Computed values

pristine copper (100) substrate, surface Cu atom (bonded to 8 Cu, and to N of the adsorbate; 0.1 Å above the adsorbate-free surface's top heavy atom; one of 2 alike) beside intact adsorbed NH2, surface coverage 0.99 nm⁻² / r2SCAN on r2SCAN+rVV10 geometries / Bader atomic charge q(Cu) in the electronic ground state: 0.22 e / Bader charge on core-ionised Cu, counting the hole's positive charge: 0.70 e
low quartz (silicon dioxide), Zr(Si)–Cu(i), charge +1, atom: Cu with 4 O at 2.03 to 2.14 Å, part of the defect / DFT-r2SCAN / ground-state q_Bader(Cu): 0.74 e
Ni2Al3 (P-3m1), Cu migration by the vacancy mechanism, on Ni's site, paired with a vacancy of Ni / DFT-r2SCAN / net atomic charge of Cu from Bader analysis, lowest-energy state: -2.01 e / m_Cu, lowest-energy state: 0 Bohr magnetons / ground-state relaxation volume: 0.2 Å3 / d_min(Cu-Al) in the lowest-energy configuration: 2.47 Å / d_min(Cu-Ni) in the lowest-energy configuration: 2.71 Å